DFT results

Compound	Space group	Case	Functional	Remark	E_surf [J/m^2]
monoclinic La3FeAu (010)	No. 12	7.7 Å film	r2SCAN+rVV10	doubtful: it includes the strain energy of another functional's geometry	1.0
tetragonal GaGe2Sb (110)	No. 122	10.4 Å film	LDA	doubtful: it includes the strain energy of another functional's geometry	0.9
tetragonal V4MoPt5 (110)	No. 123	7.6 Å film	vdW-DF-C09	doubtful: it includes the strain energy of another functional's geometry	3.3
monoclinic AgCdInSe3 (010)	No. 8	6.4 Å film	PBEsol+D3(BJ)	doubtful: it includes the strain energy of another functional's geometry	0.6
orthorhombic MgRhSi2 (010)	No. 63	8.9 Å film	r2SCAN+D3(BJ)-ATM	-	1.4
orthorhombic AuCu3In (001)	No. 74	19.1 Å film	optPBE-vdW	doubtful: it includes the strain energy of another functional's geometry	1.1
orthorhombic Sn2SSe2Te (110)	No. 44	10.9 Å film	MACE-MPA-0 (machine-learned potential)	-	0.2
tetragonal HfNbMn2 (110)	No. 123	6.5 Å film	r2SCAN	doubtful	1.9
tetragonal Ir2Pt (100)	No. 139	5.5 Å film	MS-B86bl	doubtful: it includes the strain energy of another functional's geometry	2.8
IrPtNi2Al4	I4mm	(100) surface, 8.1 Å film	MACE-MPA-0 (machine-learned potential)	-	1.5
tetragonal Zr2Ti2CrN5 (110)	No. 139	8.7 Å film	PBEsol	-	1.4
orthorhombic lanthanum monogermanide (LaGe)	No. 63	(100) surface, 6.8 Å film	HSE06	doubtful: it includes the strain energy of another functional's geometry	1.3